gas-phase reaction TiI3 → TiI2 + I by PBE0-D3(BJ) -> R(Ti-I_LG) in the reactant, LG = leaving group 2.552 Å, Σ(Wiberg-Mayer bond orders) to the leaving ligand 1.07, relaxed bond stiffness (inverse compliance) of the bond being cleaved 167 N/m, Bader charge of the leaving ligand in the reactant -0.53 e, electronic dissociation energy with fragments kept at their geometries in the reactant 326 kJ/mol